Computed values

Calculations on CsTmO2 [R-3m] with DFT-HSE06 yield a net moment of 0.50 μB per atom.